First-principles data

Within PBE, PtCoOSe (R3m) (remark: without LO-TO splitting) is found to have a top zone-centre optical mode of 595 1/cm.
ZrTiGeSi3 (C2) was studied in PET-MAD-S 1.6 (machine-learned potential) (remark: without LO-TO splitting), where its top zone-centre optical mode equals 385 1/cm.
Ni2Cu3 (C2/m) was studied in MACE-MPA-0 (machine-learned potential) (remark: without LO-TO splitting), where its top zone-centre optical mode equals 229 1/cm.
TiTaGe2Si2 (F222) was studied in MACE-MPA-0 (machine-learned potential) (remark: without LO-TO splitting), where its top zone-centre optical mode equals 327 1/cm.
Within PET-MAD-S 1.6 (machine-learned potential), W2Si3Ge (Amm2) (remark: without LO-TO splitting) is found to have a top zone-centre optical mode of 417 1/cm.
Within PBE+D3(BJ), InGaSeTe (P3m1) (remark: without LO-TO splitting) is found to have a top zone-centre optical mode of 251 1/cm.
Ni2AuIn2 (P3m1) was studied in MACE-MPA-0 (machine-learned potential) (remark: without LO-TO splitting), where its top zone-centre optical mode equals 204 1/cm.
Within PET-OMAD-S (machine-learned potential), Cu4Al3 (C2/m) (remark: without LO-TO splitting) is found to have a top zone-centre optical mode of 330 1/cm.
InGaSSe (R3m) was studied in PET-OMAD-S+D3(BJ) (machine-learned potential) (remark: without LO-TO splitting), where its top zone-centre optical mode equals 307 1/cm.
Within MACE-MPA-0+D3(BJ) (machine-learned potential), Sn3Se2S4 (P-1) (remark: without LO-TO splitting) is found to have a top zone-centre optical mode of 301 1/cm.
TlBiSeTe (R3m) was studied in PBEsol (remark: without LO-TO splitting), where its top zone-centre optical mode equals 124 1/cm.
Within SevenNet-l3i5 (machine-learned potential), PtNiGeSi (P2_1/m) (remark: without LO-TO splitting) is found to have a top zone-centre optical mode of 332 1/cm.
Ge2CO2 (I-4m2) was studied in MACE-MPA-0+D3(BJ) (machine-learned potential) (remark: without LO-TO splitting), where its top zone-centre optical mode equals 662 1/cm.
Within PET-MAD-S 1.6 (machine-learned potential), SnGe2SeTe2 (P3m1) (remark: without LO-TO splitting) is found to have a top zone-centre optical mode of 184 1/cm.
ScCu2AlO4 (C2/m) was studied in PBEsol (remark: without LO-TO splitting), where its top zone-centre optical mode equals 721 1/cm.
Within PBE, MgCdZnO3 (P3m1) (remark: without LO-TO splitting) is found to have a top zone-centre optical mode of 510 1/cm.
Bi2Sb2Se3Te3 (C2/m) was studied in MACE-MPA-0+D3(BJ) (machine-learned potential) (remark: without LO-TO splitting), where its top zone-centre optical mode equals 183 1/cm.
TaNb2CN2 (Immm) was studied in LDA (remark: without LO-TO splitting), where its top zone-centre optical mode equals 679 1/cm.
Cu5Al (P2/m) was studied in MACE-MPA-0 (machine-learned potential) (remark: without LO-TO splitting), where its top zone-centre optical mode equals 290 1/cm.
Within PBEsol, Hg2AsI (R3m) (remark: without LO-TO splitting) is found to have a top zone-centre optical mode of 193 1/cm.
CsK3Cl4 (R-3m) was studied in PET-OMat-S (machine-learned potential) (remark: without LO-TO splitting), where its top zone-centre optical mode equals 176 1/cm.
Within MACE-MPA-0 (machine-learned potential), Pb3HgSeTe3 (Amm2) (remark: without LO-TO splitting) is found to have a top zone-centre optical mode of 125 1/cm.
Within LDA, Sn3S2Se4 (Cm) (remark: without LO-TO splitting) is found to have a top zone-centre optical mode of 298 1/cm.
Cu2SnBi (P-6m2) was studied in PBEsol (remark: without LO-TO splitting), where its top zone-centre optical mode equals 212 1/cm.